Task: estimate the r²SCAN+rVV10 result for monoclinic KCu<sub>3</sub>Se<sub>2</sub> in C2/m.
Answer: theoretical band-gap energy 0.4 eV

Task: estimate the HSE06 result for rhombohedral Li<sub>4</sub>MgSeS<sub>2</sub> in R-3m.
Answer: heat of formation -1.4 eV atom⁻¹

Q: What does r²SCAN+rVV10 give for hexagonal CdTe in P6<sub>4</sub>22?
A: The lowest zone-center optical phonon frequency is 10 cm-1 and the ω<sub>max</sub>(Γ) with LO–TO splitting is 168 cm-1.

Q: What does the Wannier-Mott model (on r²SCAN's masses and permittivity) give for tetragonal LiInPo<sub>2</sub> in I-42d?
A: The a<sub>exc</sub> (Wannier-Mott) is 53.1 angstrom and the excitonic binding energy E<sub>B</sub> from the Mott–Wannier model is 0.016 eV.

Q: What does HSE06+D3 give for cubic K<sub>2</sub>O in Fm-3m?
A: The heat of formation is -1.2 eV atom⁻¹.
In the lab, it shows a formation enthalpy of -363 kJ/mol (cubic).

Task: estimate the PBE result for cubic Na<sub>2</sub>PtIn in F-43m.
Answer: density 7.25 g cm⁻³, signed distance to the hull of all other phases (positive above) 13 meV per atom, cohesion energy 2.74 eV atom⁻¹ and electronic density of states at the Fermi level N(E<sub>F</sub>) 0.44 per eV per atom

Q: What does r²SCAN+rVV10 give for LiLaPo2 in R-3m?
A: The heat of formation is -1.3 eV atom⁻¹.

Q: What does r2SCAN give for monoclinic RhSiP<sub>3</sub> in P2<sub>1</sub>?
A: The volume is 16 A^3/atom.